Computed values

At the r²SCAN level, tetragonal FeSnGe in P4/mbm shows a magnetic moment of 0.00 μB/atom. According to GGA-PBE, KNaO in P4/nmm has a magnetic moment of 0.00 μB/atom.